Computed values

| crystal | case | functional | Ru 3d5/2 XPS peak position on a Fermi-referenced binding-energy scale calibrated with one measured line [eV] | ruthenium 3d5/2 core-electron binding energy shift (ΔCEBE) from the same level in the substrate [eV] |
|---|---|---|---|---|
| H_fcc/Ru(0001) at θ_H = 1 | surface Ru atom (bonded to 3 H and 9 Ru, and to Cl of the adsorbate; 0.1 Å above the adsorbate-free surface's top heavy atom; one of 3 alike) beside adsorbed atomic Cl, surface concentration Γ = 0.99 nm⁻² | RPBE ΔSCF on r2SCAN+rVV10 geometries | 279.83 | -0.17 |